Ga5Al2As5Sb2 (No. 8), neutral vacant arsenic site (site 4 of 5), 42-atom host supercell, chemical potentials taken from the elemental phases
functional: DFT (LDA)
remark: doubtful: it includes the strain energy of another functional's geometry
defect formation enthalpy ΔHf: 3.29 eV

IrZnGa4 (I4/mcm), neutral Zn vacancy, 24-atom cell, from the pure elements
functional: DFT-HSE06
remark: doubtful: it includes the strain energy of another functional's geometry
defect formation enthalpy ΔHf: 0.90 eV

Ti4GaSiC2 (No. 187), neutral antisite titanium on the gallium sublattice, 32-atom host supercell, chemical potentials taken from the elemental phases
functional: DFT-PBEsol
defect formation enthalpy ΔHf: 1.57 eV

ZrNb2Al (P4/mmm), neutral Nb interstitial, 32-atom cell, from the pure elements
functional: PET-OMat-S (machine-learned potential)
defect formation enthalpy ΔHf: 2.38 eV

Ru5Co (No. 155), neutral oxygen interstitial, in the ruthenium-rich limit, using a cell of 24 atoms
functional: DFT-HSE06
remark: doubtful: it includes the strain energy of another functional's geometry
defect formation enthalpy ΔHf: 0.92 eV

SnGeSi4 (P-3m1), neutral Ge interstitial, 36-atom cell, from the pure elements
functional: revTPSS
remark: doubtful: it includes the strain energy of another functional's geometry
defect formation enthalpy ΔHf: 2.27 eV

Ga2Al2N3As (No. 1), neutral vacant aluminum site (site 2 of 4), 32-atom host supercell, chemical potentials taken from the elemental phases
functional: DFT-HSE06
remark: doubtful: it includes the strain energy of another functional's geometry
defect formation enthalpy ΔHf: 5.14 eV

Sr2AgZn4Ga3 (No. 115), neutral zinc self-interstitial, 30-atom host supercell, chemical potentials taken from the elemental phases
functional: r2SCAN+rVV10
remark: doubtful: it includes the strain energy of another functional's geometry
defect formation enthalpy ΔHf: 1.36 eV